Al4Si4TeSe3 (Pm) by rev-vdW-DF2 -> orientationally averaged effective hole mass (harmonic average) 0.336 m_0, arithmetic mean of the Voigt and Reuss shear moduli 21.54 GPa, Young's modulus (Voigt–Reuss–Hill average) 53.78 GPa, largest normal-mode wavenumber at the simulation cell's Brillouin-zone center 483.3 cm⁻¹, mixing enthalpy with respect to R-3m AlSiTe and R-3m AlSiSe 4.516 meV per atom, polycrystalline Poisson's ratio ν (Hill average) 0.248
AlB2-type MgB2 (P6/mmm), Ni substituting for Mg, 1 in 8 by OFR2 -> substitution energy E_sub 0.74 eV
LuTlS2(11-20) (#166), slab thickness = 7.7 Å by CHGNet 0.3.0 (machine-learned potential) -> E_surf 0.43 J m⁻²
CaMg4Pd2(001) (#136), slab thickness = 6.6 Å by r²SCAN -> work function 3.68 eV
K4AuCuAsP (#8) by MS1 -> orientationally averaged effective hole mass (harmonic average) 1.744 m_0
Pd4Au4Ag(100) (#139), slab thickness = 8.4 Å by HSE -> calculated band-gap energy 0.00 eV
Ca3Sb2P (#173) by DFT-LDA -> formation enthalpy -0.99 eV per atom
SrRh2Sn2 (I4/mmm), (101) surface, 12.3 Å film by DFT-LDA (remark: doubtful: it includes the strain energy of another functional's geometry) -> E_surf 1.47 J m⁻²
ZrW4Mo5 (P4/mmm) by r²SCAN -> formation enthalpy -0.02 eV per atom
Ta6W5Co (#71) by r2SCAN+rVV10 -> density of states N(E) averaged over approximately EF ± 0.4 eV 0.595 states/eV per atom
Co5Pt2Ni (R3m), Cu substituting for Co (site 3 of 5), 5% Cu by GGA-PBEsol -> density of states N(E) averaged over approximately EF ± 0.4 eV 1.175 states/eV per atom, electron spin polarization in an energy window around EF -60.27 %, net magnetic moment of the simulation cell (spin only) 37.02 μB, largest single-site spin moment (m_max) 1.826 μB
Ta3NbN4 (Imm2), (100) surface, 7.3 Å film by GGA-PBEsol -> mean NN distance 2.131 Å, film thickness measured between the outermost atomic centers 5.703 Å, smallest interatomic separation 2.041 Å
AuZnGe (#216) by SevenNet-l3i5 (machine-learned potential) -> arithmetic mean of the Voigt and Reuss shear moduli 2.76 GPa, Young's modulus (Voigt–Reuss–Hill average) 8.18 GPa, c11 81.91 GPa, c12 79.26 GPa, c44 4.49 GPa, polycrystalline Poisson's ratio ν (Hill average) 0.483
VAu3 (#59), Nb at the vanadium position (Nb_V), 1-in-8 replacement by PET-OMat-S (machine-learned potential) -> substitution energy E_sub -0.24 eV
Ni4Al (#74) by DFT-LDA -> density of states N(E) averaged over approximately EF ± 0.2 eV 1.107 states/eV per atom, electron spin polarization in an energy window around EF -20.27 %, largest single-site spin moment (m_max) 0.142 μB
TiCuGeSi(100) (#129), slab thickness = 5.4 Å by DFT-LDA (remark: doubtful: it includes the strain energy of another functional's geometry) -> E_surf 2.16 J m⁻²
ScHfP2(110) (#141), slab thickness = 3.7 Å by GGA-PBEsol -> E_surf 1.61 J m⁻²
AlSiS3 (#162) by DFT-LDA -> volume per atom 18.8 Å³ per atom
GdGa2(11-20) (#191), slab thickness = 4.2 Å by HSE12s (remark: doubtful: it includes the strain energy of another functional's geometry) -> E_surf 1.34 J m⁻²
Ni4AgAl5(110) (#123), slab thickness = 4.1 Å by HSE03 -> calculated band-gap energy 0.00 eV
Ca8Bi3AsO2 (#38) by r²SCAN -> me* 0.26 m_0
RhAg8(001) (#139), slab thickness = 4.1 Å by r²SCAN -> mean NN distance 2.766 Å, film thickness measured between the outermost atomic centers 2.155 Å, smallest interatomic separation 2.732 Å
A15 Nb3In, Mn at the In position (Mn_In), 1-in-8 replacement by HSE -> density of states N(E) averaged over approximately EF ± 0.4 eV 0.914 states/eV per atom
CdZn2SeTe2 (#119), neutral Zn antisite on the Cd site (Zn_Cd), periodic cell with 30 atoms by r2SCAN0 -> calculated largest energy gap near the Fermi level 2.795 eV, calculated energy separation between the highest filled and lowest empty states 2.795 eV